Simulation summary

We ran optB86b-vdW on a parallel bilayer of ZrSe2 on GaSe in AbbA AbC stacking (site order bottom to top, uppercase = anion, coherently strained layers) (remark: not checked against measurements) and found that its dipole potential step (upper vacuum relative to lower vacuum) is -188.5 mV.
When bilayer SnSe₂ stacked AbC AcB with one layer rotated in plane by 180° (-4% in-plane biaxial strain, sites labeled bottom to top, uppercase for anions and lowercase for cations) is calculated with HSE06-D3(BJ) on r²SCAN+rVV10 geometries (remark: not checked against measurements), the dipole potential step (upper vacuum relative to lower vacuum) is 5.0 mV.
We ran optB86b-vdW on a parallel bilayer of Bi2Se3 on InSe in AbbA CaBcA stacking (site order bottom to top, uppercase = anion, coherently strained layers) (remark: not checked against measurements) and found that its dipole potential step (upper vacuum relative to lower vacuum) is 3.8 mV, its frequency of the shearing vibration between rigid layers is 12.5 cm⁻¹ and its ω_LBM (rigid layers) is 21.6 cm⁻¹.
When a rhombohedrally stacked H-MoTe₂ bilayer (AbA/BcB from bottom to top) (stacking notation starts at the bottom, capitals mark anions) is calculated with rev-vdW-DF2 in Quantum ESPRESSO on VASP's geometries (remark: not checked against measurements), the dipole potential step (upper vacuum relative to lower vacuum) is -57.1 mV.
We ran HSE06-D3(BJ) on r²SCAN+rVV10 geometries on a 5-layer stack of MoS2 in AbA CaC BcB CaC AcA stacking (stacking notation starts at the bottom, capitals mark anions) (remark: not checked against measurements) and found that its dipole potential step (upper vacuum relative to lower vacuum) is 50.7 mV and its OOP 2D polarization (positive when pointing up) is 0.449 pC/m.
When 3R-stacked bilayer WS₂ (AbA BcB) (out-of-plane pressure of 0.5 GPa, stacking labeled bottom to top, anions in uppercase) is calculated with HSE06-D3(BJ) on r²SCAN+rVV10 geometries (remark: not checked against measurements), the dipole potential step (upper vacuum relative to lower vacuum) is -55.3 mV.
When an antiparallel bilayer of PtS2 on H-MoTe2 in AbA CbA stacking (sites lettered from the bottom, anions in capitals, strained to a common lattice) is calculated with optB86b-vdW (remark: not checked against measurements), the dipole potential step (upper vacuum relative to lower vacuum) is -394.7 mV, the frequency of the shearing vibration between rigid layers is 17.5 cm⁻¹ and the ω_LBM (rigid layers) is 23.8 cm⁻¹.
When a parallel two-layer stack with InSe (AbbA) below and CdBr₂ (BcA) above (site order bottom to top, uppercase = anion, coherently strained layers) is calculated with optB86b-vdW (remark: not checked against measurements), the dipole potential step (upper vacuum relative to lower vacuum) is 62.5 mV, the frequency of the shearing vibration between rigid layers is 12.8 cm⁻¹ and the ω_LBM (rigid layers) is 24.8 cm⁻¹.
We ran HSE06-D3(BJ) on r²SCAN+rVV10 geometries on a 4-layer stack of BN in Ab Bc Cb Bc stacking (sites lettered from the bottom, anions in capitals) (remark: not checked against measurements) and found that its dipole potential step (upper vacuum relative to lower vacuum) is 113.6 mV and its OOP 2D polarization (positive when pointing up) is 1.006 pC/m.
We ran optB86b-vdW on a bilayer of GaSe-type In2SSe (S-In-In-Se from the bottom) on InSe in AbbA CaaC stacking (sites lettered from the bottom, anions in capitals, strained to a common lattice) (remark: not checked against measurements) and found that its dipole potential step (upper vacuum relative to lower vacuum) is 145.5 mV, its frequency of the shearing vibration between rigid layers is 13.7 cm⁻¹ and its ω_LBM (rigid layers) is 24.0 cm⁻¹.
We ran rev-vdW-DF2 in Quantum ESPRESSO on VASP's geometries on an R-type WS₂/MoS₂ heterobilayer (WS₂ on top) with AbA BcB stacking (site order bottom to top, uppercase = anion, coherently strained layers) (remark: not checked against measurements) and found that its dipole potential step (upper vacuum relative to lower vacuum) is -25.2 mV.
When a 3-layer stack of GaSe in AbbA BccB AbbA stacking (stacking notation starts at the bottom, capitals mark anions) is calculated with HSE06-D3(BJ) on r²SCAN+rVV10 geometries (remark: not checked against measurements), the dipole potential step (upper vacuum relative to lower vacuum) is 0.0 mV and the OOP 2D polarization (positive when pointing up) is 0.000 pC/m.
We ran rev-vdW-DF2 on a bilayer van der Waals heterostructure of HfS₂ on GaS in the antiparallel AbbA BaC configuration (site order bottom to top, uppercase = anion, coherently strained layers) (remark: not checked against measurements) and found that its dipole potential step (upper vacuum relative to lower vacuum) is -11.5 mV, its frequency of the shearing vibration between rigid layers is 12.6 cm⁻¹ and its ω_LBM (rigid layers) is 31.1 cm⁻¹.
We ran HSE06-D3(BJ) on r²SCAN+rVV10 geometries on a bilayer of α-In2Se3-type Ga2S3 (fourfold side up) on α-In2Se3-type Ga2S3 (fourfold side down) in AbBcA BaCcB stacking (sites lettered from the bottom, anions in capitals) (remark: not checked against measurements) and found that its dipole potential step (upper vacuum relative to lower vacuum) is 14.9 mV.
When bilayer InSe (parallel, AbbA BccB stacking) (out-of-plane pressure of 2 GPa, stacking labeled bottom to top, anions in uppercase) is calculated with HSE06-D3(BJ) on r²SCAN+rVV10 geometries (remark: not checked against measurements), the dipole potential step (upper vacuum relative to lower vacuum) is -2.2 mV.
We ran r²SCAN+rVV10 on a bilayer of MoSSe (S-Mo-Se from the bottom) in AbA BcB stacking (stacking notation starts at the bottom, capitals mark anions) (remark: not checked against measurements) and found that its dipole potential step (upper vacuum relative to lower vacuum) is 1334.7 mV and its electron transfer from the bottom layer to the top layer is 4.68 ×10¹² cm⁻².